Calculated properties

crystal	system	theory	remark	molecular layer thickness, taken as the vertical distance from the uncoated surface's top atom to the layer's top atom, H not counted [Å]
bare WC(0001), ending in W	ordered monolayer of the thiol C8H18S (R-SH → RS* + ½ H2, R = octyl), molecules packed at 3.9 per nm², 2 to a cell	rev-vdW-DF2	this kind of calculation missed its lab check	9.2
bare GaN(10-10)	ordered monolayer of the thiol C11H25NS (R-SH → RS* + H*, R = 11-aminoundecyl, H* on a surface anion), 2.43 molecules per nm², 2 per cell	rev-vdW-DF2	this kind of calculation missed its lab check	8.5
clean monoclinic ZrO2(001)	ordered monolayer of the alcohol C4H10O (R-OH → RO* + H*, R = butyl, H* on a surface anion), molecules packed at 2.48 per nm², 2 to a cell	rev-vdW-DF2	this kind of calculation missed its lab check	3.6
bare (110) surface of RuAl	ordered monolayer of the amine C12H27N (R-NH2 → RNH2*, R = dodecyl), molecules packed at 3.99 per nm², 1 to a cell	rev-vdW-DF2	this kind of calculation missed its lab check; r2SCAN+rVV10's magnetism here may be an artefact	12.3